DFT results

Ga(CH3)3 + BBr3 → Ga(CH3)2Br + BBr2CH3 TS (ligand exchange, gas phase), singlet PES by ωB97X-D3(BJ) => forming B–C bond length 2.45 Å, Mayer bond order of the forming B-C bond 0.27